{"compound": "Cs2TiIBr4Cl", "space_group": "I4mm, No. 107", "method": "PBEsol", "bulk modulus B [GPa]": 11}
{"compound": "CuTlSe2", "space_group": "I-42d, No. 122", "method": "r2SCAN", "bulk modulus B [GPa]": 47}